Simulation summary

r2SCAN predicts that an O vacancy with added N near the interface of amorphous Al2O3 on amorphous InGa3Zn2O8 (0.4 Å into the amorphous Al2O3 from interface 2) (remark: one site in one model; includes a wider rearrangement of the stack; the same calculation in HSE06 missed its lab check) has a (+3/+2) charge transition level above the a-InGa₃Zn₂O₈ VBM of 0.85 eV, a (+2/+1) charge transition level above the a-InGa₃Zn₂O₈ VBM of 1.24 eV and a (+1/-1) charge transition level above the a-InGa₃Zn₂O₈ VBM of 1.60 eV.
TASK predicts that oxygen vacancy near the a-HfO₂/a-InGa₃Zn₂O₈ interface (z = 2.5 Å into a-InGa₃Zn₂O₈ (z = 0 at interface 1), bonding neighbors: 2 Ga, 1 In) (remark: one site in one model; the glass itself may hold the carrier; includes a wider rearrangement of the stack; a lower structure may be missing; the same calculation in HSE06 missed its lab check) has a (+2/0) charge transition level above the a-InGa₃Zn₂O₈ VBM of 2.03 eV.